First-principles data

RPA@r2SCAN gives silicon monoselenide (SiSe) (space group Fm$\bar{3}$m, #225) a ΔE relative to Cmc21 of 474.8 meV atom⁻¹.